First-principles data

* Al2In2As3P (Pmm2, #25): DFT-LDA (remark: doubtful: it includes the strain energy of another functional's geometry) ΔEf -0.34 eV atom⁻¹
* Cu3Rh (P-6m2, #187): MACE-MPA-0 (machine-learned potential) ΔEf 0.05 eV atom⁻¹
* PtTiZr (Imma, #74): DFT (PBEsol) ΔEf -0.80 eV atom⁻¹
* GeAs2S2Te2 (R3m, #160): r2SCAN+rVV10 ΔEf -0.05 eV atom⁻¹